Crystal & Case & Functional & Remark & net Mo growth per cycle at 100 °C [atoms/nm²] & net Mo growth per cycle at 200 °C [atoms/nm²] \\
\hline
thermal ALD of Mo on Mo(110) from Mo(acac)3, then O2, then CH3OH & doses: 10 Pa for 2 s then 100 Pa for 10 s then 100 Pa for 10 s, with 5 s purges, acac: acetylacetonate & a mean-field microkinetic model on rev-vdW-DF2 (worse than guessing on published processes) & this model missed its lab check; the precursor already loosens a ligand as it lands; the model has no sink for the precursor's carbon, so any that stays limits growth; saturation is unsure, as dense layers rebuild the surface; no growth of Mo, with solid MoO2 favoured; that may be false, as this functional puts deposition too far uphill & 0.00 & 0.00 \\